First-principles data

Within PBEsol on rescaled r²SCAN geometries, (100) cleavage with Hf replacing Cu atoms at the fracture plane in copper [Fm$\bar{3}$m, cubic] (Hf coverage 3.92 atoms nm⁻² or 1 per 4 primitive 1×1 cells, no net cell charge, cleavage through a 1.79 Å interlayer gap) (remark: not checked against measurements) is found to have a change in unrelaxed cleavage energy per Hf atom with respect to the pristine crystal of 0.26 eV, a rigid-block cohesive strength estimated at the separation of maximum traction in r2SCAN of 24.9 GPa and a relative change in peak traction compared with the pure crystal, estimated at the r2SCAN peak opening of 0.0 %.